NiMn₃(101̄0) surface [P6₃/mmc], 4.3 Å film
functional: DFT-LDA
remark: doubtful: it includes the strain energy of another functional's geometry
surface energy: 3.6 J/m2

Ga4BAs4Sb [R3m], (11-20) surface, 3.9 Å film
functional: r2SCAN+SOC
remark: doubtful: it includes the strain energy of another functional's geometry
surface energy: 0.4 J/m2

Y3CuZn2 [P4/mmm], (101) surface, 13.2 Å film
functional: HSE
remark: doubtful: it includes the strain energy of another functional's geometry
surface energy: 1.4 J/m2

HgZn2S2Te [Imm2], (100) surface, 8.0 Å film
functional: HSE
surface energy: 0.2 J/m2

Al₂Co₃Ti(010) surface [Cmmm], 6.1 Å film
functional: GGA-PBEsol
surface energy: 2.4 J/m2

IrFe₂(001) surface [C2/m], 17.5 Å film
functional: SevenNet-0 (machine-learned potential)
surface energy: 2.0 J/m2

MgHg4Te5 [R3m], (010) surface, 9.2 Å film
functional: SevenNet-l3i5 (machine-learned potential)
surface energy: 0.1 J/m2

KLiS [P4/nmm], (100) surface, 17.1 Å film
functional: PET-OMAD-S (machine-learned potential)
surface energy: 0.5 J/m2

Mg₂CaS₃(112̄0) surface [P3̄m1], 9.4 Å film
functional: r²SCAN
surface energy: 1.0 J/m2

Ga₂Ag₂Ca(100) surface [P4/nmm], 8.6 Å film
functional: WC
remark: doubtful: it includes the strain energy of another functional's geometry
surface energy: 1.0 J/m2

WRaF₆(112̄0) surface [R3̄m], 11.4 Å film
functional: N12
remark: doubtful: it includes the strain energy of another functional's geometry
surface energy: 0.2 J/m2

CdRbGeAs₂(010) surface [P1̄], 15.6 Å film
functional: DFT-LDA
remark: doubtful: it includes the strain energy of another functional's geometry
surface energy: 0.4 J/m2